First-principles data

- C₇H₅N in Pc, monoclinic: HISS+SOC calculated smallest direct gap 4.952 eV, hole mass (harmonic mean over directions) 4.517 m_e
- Zr2TaMn3 in P4/mmm, +0.8% uniaxial strain along [001]: optPBE-vdW net moment 0.16 μB per atom